Calculated properties

PBEsol on HSE06 geometries run on 4H-SiC (P63mc), Ga on Si's site next to interstitial C, 4H polytype, charge 0, spin 1/2, on the quasi-cubic site of Si, about Cs symmetry finished: total carbon spin population = 0.74 electrons, total gallium spin population = 0.00 electrons, total silicon spin population = 0.26 electrons
PBEsol on HSE06 geometries run on cubic C (Fd-3m, cubic), Mg(C)–O(C) pair, charge +2, spin 1, about C3v symmetry finished: total carbon spin population = 1.87 electrons, total magnesium spin population = 0.12 electrons, total oxygen spin population = 0.00 electrons